cyclo[C(CH2)CHCHCHCH] on O-precovered Ir(211) (3.7 O per nm²), surface cell area 1.09 nm²; rev-vdW-DF2; shortest adsorbate-to-substrate C–Ir bond distance: 2.13 Å; maximum C-C bond length within the adsorbate: 1.49 Å